Formula  Symmetry  Case  Method  Result
LiNaO2Zn  I4mm  at 7.5 GPa  PBEsol  length of lattice vector a 3.075 angstrom; c-axis lattice parameter 11.91 angstrom; density ρ 3.755 g/cm^3; avg. NN distance rNN 1.885 angstrom
CoSb3  Im-3  +1.5% uniaxial strain along [111]  r²SCAN  strain energy per atom 2.268 meV/atom; axial stress under uniaxial loading (tensile positive) 2.122 GPa
C3Ge2Si5  I-4m2  [001] axis strained uniaxially by +3.6%  LDA  density of states within about 0.2 eV of the Fermi energy 0.246 states/eV per atom
BiCa4OP  I4mm  (100) in-plane biaxial strain of +0.5%  PBE  c-axis lattice parameter 16.42 angstrom; density ρ 3.957 g/cm^3; avg. NN distance rNN 2.605 angstrom; minimum first-shell coordination distance d_min of P 2.896 angstrom; d_max from P to its first coordination shell 3.713 angstrom; perpendicular strain ε⊥ along the (100) normal -0.260 %